Simulation summary

YGa₂Sb in P4/mmm was studied in LDA, where its density of states within about 0.4 eV of the Fermi level equals 0.375 states/eV per atom.
Within r²SCAN, a neutral hafnium antisite on the nickel site (Hf(Ni)) in HfNiGe₂ in P4/nmm (calculated in a cell of 32 atoms) is found to have a density of states within about 0.4 eV of the Fermi level of 0.494 states/eV per atom.
Within r²SCAN+SOC, a neutral Ba vacancy in BaPd2PSb in I4/mmm (30-atom cell) is found to have a density of states within about 0.4 eV of the Fermi level of 0.442 states/eV per atom.
Within r²SCAN, gallium substituting for cobalt (Ga(Co)) (site 1 of 2) in RuCo₂CuAl₄ in P4/mmm (1 out of 8) is found to have a density of states within about 0.4 eV of the Fermi level of 0.356 states/eV per atom.
A neutral platinum-site vacancy (V(Pt)) (7-fold site) in Ca₃Pt₇Al₂ in C2/m (calculated in a cell of 36 atoms) was studied in r²SCAN, where its density of states within about 0.4 eV of the Fermi level equals 0.410 states/eV per atom.
Within HSEsol, titanium substituting for manganese (Ti(Mn)) in WMn₂ in Fd3̄m (1 out of 16) is found to have a density of states within about 0.4 eV of the Fermi level of 0.781 states/eV per atom.
Co₂AlSiGe in Cm was studied in mBEEF, where its density of states within about 0.4 eV of the Fermi level equals 0.348 states/eV per atom.
Within LDA, Ba2AlTe4 in P21/m (remark: doubtful) is found to have a density of states within about 0.4 eV of the Fermi level of 0.044 states/eV per atom.
Within r²SCAN, MgMnSn₄ in Fmmm is found to have a density of states within about 0.4 eV of the Fermi level of 0.469 states/eV per atom and a largest spin moment on one atom of 3.685 μB.
Li substituting for Zn in TiAu3Zn2 in P4/mmm (1 in 8) was studied in r²SCAN, where its density of states within about 0.4 eV of the Fermi level equals 0.432 states/eV per atom, its spin polarisation near the Fermi level equals 16.16 %, its net spin moment of the cell equals 4.207 μB and its largest spin moment on one atom equals 0.912 μB.
Antimony substituting for selenium (Sb(Se)) (next to 2 Ti and 1 Zr) in ZrTiSe₄ in P2/m (1 out of 16) was studied in rVV10, where its density of states within about 0.4 eV of the Fermi level equals 0.364 states/eV per atom.
SrPd₆Si₄ in P6̄m2 was studied in HSEsol, where its density of states within about 0.4 eV of the Fermi level equals 0.302 states/eV per atom.
Magnesium substituting for bismuth (Mg(Bi)) in Au₆GeBi₂ in P3̄ (1 out of 6) was studied in WC, where its density of states within about 0.4 eV of the Fermi level equals 0.326 states/eV per atom.
Co₅NiAg₂ in Cm was studied in HSE, where its density of states within about 0.4 eV of the Fermi level equals 0.321 states/eV per atom, its spin polarisation near the Fermi level equals -37.76 % and its largest spin moment on one atom equals 2.135 μB.
A neutral platinum interstitial (Ptᵢ) in Pt₅ZnAs in P4/mmm (calculated in a cell of 28 atoms) was studied in GGA-PBEsol, where its density of states within about 0.4 eV of the Fermi level equals 0.520 states/eV per atom.
Within HISS, Ag₂In in Pnma is found to have a density of states within about 0.4 eV of the Fermi level of 0.236 states/eV per atom.